Computed values

TiCoAl4 (Amm2), (010) surface, 3.9 Å film
functional: DFT-LDA
calculated band gap: 0.0 eV

MoZn3 (P63/mmc), (0001) surface, 11.1 Å film
functional: DFT (PBEsol)
calculated band gap: 0.0 eV

Ba2OsRhO6 (R-3)
functional: r2SCAN meta-GGA
calculated band gap: 0.0 eV

CaLa2RhS6 (R-3)
functional: HSE06 hybrid DFT
remark: doubtful: the cells may be in different spin or electronic states, so their differences needn't come from the stated change
calculated band gap: 0.0 eV

Hf4SbAsP2 (P-6m2), (11-20) surface, 9.3 Å film
functional: DFT (PBEsol)
calculated band gap: 0.0 eV

NbW (Cmmm), (010) facet, film thickness 6.8 Å
functional: WC
calculated band gap: 0.0 eV

CsFe2Sb2 (I4/mmm)
functional: DFT (PBEsol)
calculated band gap: 0.0 eV

W4Mo3 (C2/m), (110) facet, film thickness 8.6 Å
functional: HSE06 hybrid DFT
calculated band gap: 0.0 eV

AgTeI (C2/m), (110) facet, film thickness 11.7 Å
functional: HSE06 hybrid DFT
calculated band gap: 0.0 eV

Pd5Ag (Cmmm), (010) facet, film thickness 17.6 Å
functional: HSE06 hybrid DFT
calculated band gap: 0.0 eV

ordered AlP0.4As0.4Sb0.2 (Cm), (010) facet, film thickness 8.0 Å
functional: HSE12s
calculated band gap: 1.7 eV

SrCa2Zn2Ga7 (R-3m)
functional: DFT (PBEsol)
calculated band gap: 0.0 eV

MgS (P63mc), (10-10) facet, film thickness 6.9 Å
functional: HSE06@PBE
calculated band gap: 3.8 eV

In2Al3P2As3 (C2), (100) surface, 9.1 Å film
functional: DFT (PBEsol)
calculated band gap: 0.8 eV

ordered Sn1.5Si0.5GeN4 (Cm)
functional: DD-PBE0
calculated band gap: 2.0 eV

ordered Mg0.25Cd0.75S (P-43m)
functional: PBEsol0
calculated band gap: 3.3 eV